Computed values

With HSE, we obtain for a single germanium vacancy near the boundary between SiO2 and (001) Si0.5Ge0.5 pseudomorphically strained to silicon (2.0 Å into the Si0.5Ge0.5 from interface 2, at a site bonded to 1 Ge + 3 Si) (remark: one site in one model; the defect moves or rebonds away from this site; this method missed its lab check) an isotropic Ge-73 hyperfine coupling of the atom with the most spin (charge state +1) of -79.2 MHz.